Task: estimate the DFT-LDA result for LaFeS3 (R3m).
Answer: calculated band gap 0.00 eV

Q: What does r²SCAN+D3(BJ) give for HgZnSeTe (R3m) (-1.2% biaxial strain in the (0001) plane) (remark: doubtful: so small a gap may close between the k-points)?
A: The calculated band gap is 0.06 eV.

Q: What does DFT (PBEsol) give for a sheet of Sb2SeTe2 (+3% biaxial strain in its plane)?
A: The lowest optical phonon frequency at Γ (imaginary shown as negative) is 48.11 1/cm.

Task: estimate the SevenNet-l3i5 (machine-learned potential) result for Sr2RuTaO6 (P4/mmm).
Answer: formation enthalpy -2.43 eV/atom

Q: What does hybrid DFT (HSE06) give for Ge2CO6 (C222)?
A: The calculated minimum vertical band gap is 5.197 eV.

Task: estimate the MACE-MPA-0 (machine-learned potential) result for Sr2Pd2Mg (C2/c).
Answer: atomic volume 26.4 Å³/atom

Task: estimate the DFT (PBE) result for YLuAl2O6 (I-42m) (on the lattice of LaLuAl2O6).
Answer: mean nearest-neighbour distance 2.003 Å and mean distance d_avg of the 12 nearest atoms from the Y site 2.678 Å

Task: estimate the DFT (PBEsol) result for Th2Si (I4/mcm) (remark: without LO-TO splitting).
Answer: highest phonon wavenumber at q = 0 (without LO–TO splitting) 279 1/cm

Task: estimate the RPBE result for a nanosheet of SnPtTe4 (+3.6% in-plane biaxial strain).
Answer: elastic strain energy 23.61 meV/atom and mean normal membrane stress (tension positive) 1.988 N/m

Task: estimate the PET-OMat-S (machine-learned potential) result for RhCu (P-6m2).
Answer: compression modulus 185 GPa

Task: estimate the DFT (PBE) result for Ta3Nb2C5 (C2/m) ((001) biaxial strain, ε = +2.4%).
Answer: cell length a 10.77 Å, lattice parameter b 3.242 Å, unit-cell parameter c 7.708 Å, density ρ 11.24 g/cc, mean nearest-neighbour distance 2.230 Å and distance from carbon to the closest atom in its first coordination shell 2.219 Å

Task: estimate the r²SCAN+rVV10 result for K5AgSe3 (P-62m) (remark: without LO-TO splitting).
Answer: highest phonon wavenumber at q = 0 (without LO–TO splitting) 175 1/cm